First-principles data

SevenNet-l3i5+D3(BJ) (machine-learned potential) run on Ga2AlP2Sb [Imm2], Pb substituting for Ga (next to 2 P and 2 Sb), under -2.25% of biaxial strain in the (001) plane ({001} on the underlying tetragonal axes), 1 in 10 finished: substitutional energy = 1.3 eV
LDA run on Si8C5Ge3 [P-4, tetragonal], As_Ge defect (site 1 of 2), 1-in-6 replacement (remark: doubtful: it includes the strain energy of another functional's geometry) finished: substitutional energy = -0.2 eV
PBEsol run on Ti4Al2BC [P-3m1, trigonal], N_C defect, 1-in-4 replacement finished: substitutional energy = -2.4 eV
r2SCAN run on MoIrCuAl6 [Cm, monoclinic], Au_Cu defect, 1-in-4 replacement finished: substitutional energy = -0.8 eV
PBE+D3 run on 1H-CaAlSi [P-6m2], Sn substituting for Si, 1 in 8 finished: substitutional energy = 0.4 eV
PBEsol run on NbNiSi [F-43m, cubic], Hf_Nb defect, 1-in-8 replacement (remark: doubtful: it includes the strain energy of another functional's geometry) finished: substitutional energy = -1.4 eV
PET-OMat-S (machine-learned potential) run on HfTa3C4 [R-3m, rhombohedral], N_C defect (next to 2 Hf and 4 Ta), (111)-oriented, in-plane biaxial strain of +3%, 1 of 16 sites doped finished: substitutional energy = -1.2 eV
PET-MAD-S 1.6 (machine-learned potential) run on Mg2BeCd2Te5 [Cm, monoclinic], Sb_Te defect (site 3 of 5), 1-in-15 replacement finished: substitutional energy = 1.9 eV